First-principles data

ThHg2 (P6_3/mmc), (11-20) surface plane, 4.8 Å thick film | GGA-PBEsol | density of states within about 0.4 eV of the Fermi level: 1.194 states/eV per atom
A15 Mo3Ge | LDA | density of states within about 0.4 eV of the Fermi level: 0.512 states/eV per atom
Ba2PdO3 (Immm), neutral Pd vacancy (V_Pd), 30 atoms per supercell | r²SCAN | density of states within about 0.4 eV of the Fermi level: 0.367 states/eV per atom
CoPtNi (P3m1) | GGA-PBE | density of states within about 0.4 eV of the Fermi level: 1.211 states/eV per atom | spin polarisation near the Fermi level: -66.95 % | largest spin moment on one atom: 1.895 μB
TaWTe4 (P-6m2) | MS2 | density of states within about 0.4 eV of the Fermi level: 0.435 states/eV per atom
Si4C (Cm), neutral Si vacancy (site 1 of 8), 30-atom cell | r²SCAN | density of states within about 0.4 eV of the Fermi level: 0.166 states/eV per atom
NbW3Te8 (Pm) | optB88-vdW | density of states within about 0.4 eV of the Fermi level: 0.347 states/eV per atom
ThCu2Si2 (I4/mmm), neutral Cu interstitial, 25-atom cell | AM05 | density of states within about 0.4 eV of the Fermi level: 0.328 states/eV per atom
SrAg4SbBi (R3m), Hg dopant on an Ag site (Hg_Ag) (next to 9 Ag, 1 Bi, 3 Sb and 1 Sr), 1 out of 16 | GGA-PBEsol | density of states within about 0.4 eV of the Fermi level: 0.219 states/eV per atom
delta3-molybdenum mononitride, neutral interstitial N (N_i), 32 atoms per supercell | GGA-PBE | density of states within about 0.4 eV of the Fermi level: 0.420 states/eV per atom
TaMnB4 (R3m), under +1% of biaxial strain in the (0001) plane | GGA-PBEsol | density of states within about 0.4 eV of the Fermi level: 0.401 states/eV per atom | spin polarisation near the Fermi level: 16.12 % | largest spin moment on one atom: 1.385 μB
CaCu5-type SrCu5, Zr dopant on a Sr site (Zr_Sr), 16.7% Zr-doped | r2SCAN+D3(BJ) | density of states within about 0.4 eV of the Fermi level: 0.445 states/eV per atom
Bi3Se4 (R-3m), S dopant on a Se site (S_Se) (6-fold site), 6.25% S-doped | PBE+D3(BJ) (remark: doubtful) | density of states within about 0.4 eV of the Fermi level: 0.336 states/eV per atom
La3TiAl2O9 (P-3m1) | RPBE (remark: doubtful) | density of states within about 0.4 eV of the Fermi level: 0.275 states/eV per atom | spin polarisation near the Fermi level: 65.22 %
TiIrO4 (Cmmm), neutral Ti vacancy, 24-atom cell | GGA-PBEsol | density of states within about 0.4 eV of the Fermi level: 0.563 states/eV per atom
FeB-type hafnium monosilicide, Zr dopant on a Hf site (Zr_Hf), 1 out of 16 | r2SCAN+D3(BJ)-ATM | density of states within about 0.4 eV of the Fermi level: 0.256 states/eV per atom
orthorhombic SrCuO2 | GGA-PBE | density of states within about 0.4 eV of the Fermi level: 0.188 states/eV per atom
TiCuAl4 (I4/mmm), Pb substituting for Al, 1 in 16 | GGA-PBEsol (remark: doubtful) | density of states within about 0.4 eV of the Fermi level: 0.666 states/eV per atom
η2-AlCu, Zn dopant on a Cu site (Zn_Cu) (site 2 of 3), 10% Zn-doped | optB88-vdW | density of states within about 0.4 eV of the Fermi level: 0.220 states/eV per atom
Sr3Hf2TaO9 (P4/mmm) | GGA-PBEsol (remark: doubtful: the average over energy may be far from the value at the Fermi level itself, and can even change the other way) | density of states within about 0.4 eV of the Fermi level: 0.141 states/eV per atom
BaSrRu2O6 (Amm2), N dopant on an O site (N_O) (site 2 of 4), 1 out of 18 | GGA-PBE | density of states within about 0.4 eV of the Fermi level: 0.524 states/eV per atom | spin polarisation near the Fermi level: -2.05 % | largest spin moment on one atom: 0.330 μB
ordered InP0.5Sb0.5 (R3m), Sn dopant on an In site (Sn_In) (next to 1 P and 3 Sb), 7.14% Sn-doped | GGA-PBEsol | density of states within about 0.4 eV of the Fermi level: 0.120 states/eV per atom
NbMoSSe3 (P3m1) | r2SCAN+rVV10 | density of states within about 0.4 eV of the Fermi level: 0.395 states/eV per atom
Zr5CN4 (R-3m) | LDA | density of states within about 0.4 eV of the Fermi level: 0.282 states/eV per atom
face-centered cubic copper, Li on a lattice site (Li_Cu), 1 out of 27 | LDA (VWN) (remark: doubtful: the k-mesh, or the interpolation on it, may be too coarse) | density of states within about 0.4 eV of the Fermi level: 0.300 states/eV per atom
ordered Ta0.5Nb0.5N (P-6m2), neutral interstitial N (N_i), 32 atoms per supercell | GGA-PBEsol | density of states within about 0.4 eV of the Fermi level: 0.150 states/eV per atom
InGaAsSb (R3m) | GGA-PBEsol | density of states within about 0.4 eV of the Fermi level: 0.134 states/eV per atom
CuNiCo4S8 (F-43m) | LDA | density of states within about 0.4 eV of the Fermi level: 0.496 states/eV per atom | energy of mixing from CuCo2S4 and NiCo2S4 in the Fd-3m structure: 4.455 meV/atom
CuSe2 (copper diselenide) (Pa-3), S dopant on a Se site (S_Se), 12.5% S-doped | GGA-PBEsol | density of states within about 0.4 eV of the Fermi level: 0.562 states/eV per atom
Ti3CN2 (P-3m1), Hf dopant on a Ti site (Hf_Ti) (next to 3 C and 3 N), 8.33% Hf-doped | r²SCAN | density of states within about 0.4 eV of the Fermi level: 0.357 states/eV per atom
Li2Fe2PAs (P4mm), Mg dopant on a Li site (Mg_Li) (next to 4 As, 4 Fe and 1 P), 12.5% Mg-doped | GGA-PBE | density of states within about 0.4 eV of the Fermi level: 0.515 states/eV per atom
ordered Zr0.2Ti0.8N (Immm), Bi dopant on a Ti site (Bi_Ti) (site 1 of 2), 25% Bi-doped | revTPSS | density of states within about 0.4 eV of the Fermi level: 0.392 states/eV per atom